Calculated properties

RPBE gives S substituting for Mo at the coincidence interface of tetragonal MoSi2(110) with Ru(0001) (one solute atom per 1.24 nm², matched at 7:19 surface cells, rotated by 4.2°, Ru strained by 1.6% and 1.3%) (remark: not checked against measurements; an idealized interface, with no sites tried inside the Ru) a solute segregation energy to the energetically preferred site from a substitutional site in bulk MoSi2 (negative if bound) of -2.94 eV.

PBE0-D3(BJ)//ωB97X-D3(BJ) gives the gas-phase dissociative electron attachment e⁻ + YCl2(OSiMe3) → YCl2⁻ + OSiMe3 (remark: not checked against measurements) a thermochemical onset at 0 K of 4.27 eV.